1. otherwise clean Si(001)-2×1 with in-plane strain ε∥ = −1.5%, reaction SiH2Cl* → SiHCl* + H* (decomposition of an adsorbed fragment; the group's H moves to a surface Si atom that is three or more bonds from its site, and its Si atom bonds to a surface Si atom that is two bonds from its site) at the two atoms of one dimer (Si-SiH2Cl and Si-Cl), slab model with a 2.29 nm² lateral cell: rev-vdW-DF2//r²SCAN+rVV10 (remark: r2SCAN+rVV10 missed its lab check on barriers; a lower path may exist) reaction barrier 1.49 eV, activation energy of the reverse reaction 2.24 eV
2. amorphous SiO2 with 4.1×10¹⁴ OH/cm², reaction Ru(PhEt)(Et-chd) → Ru(PhEt)* + Et-chd (Ru(PhEt)(Et-chd) = (1-ethyl-1,4-cyclohexadiene)(ethylbenzene)ruthenium) at a full inhibitor layer of acetic acid (bound by AcOH + OH* → C2H3O2* + H2O; 3.4 per nm²), less one molecule per cell,, 1.45 nm² of surface per supercell: rev-vdW-DF2//r²SCAN+rVV10 (remark: not checked against measurements; crowded by its periodic images; from a constrained structure, not a true saddle; one patch of a glass that a learned potential made; the constraint may raise the top; the slab has a lower form; the true top may be higher) ETS − EIS, with the adsorbed state as initial state (IS) 2.74 eV